crystal; system; functional; remark; smallest bond length between Si of the adsorbate and Ru of the surface [Å]; smallest bond length between H of the adsorbate and Ru of the surface [Å]; length of the longest Si-H bond within the adsorbed species [Å]; adsorbate Si–Si bond length [Å]
Si2H6 adsorbed on Ru/Si-terminated CsCl-type RuSi(110) precovered with 2.1 tmm per nm²; 0.97 nm² cell, tmm: trimethylenemethane; rev-vdW-DF2; "an adsorbate has partly split; it may split as it lands"; 2.38; 1.69; 1.80; 2.88